DFT results

formula	space group	method	V/N [Å³/atom]
CoYC	Cmcm, #63	r2SCAN meta-GGA	16
InZrSbO6	P6322	r²SCAN+rVV10	12
TaScFeO5	Cc, #9	r²SCAN+U	12
TiAcO3	Pm-3m, #221	r2SCAN meta-GGA	13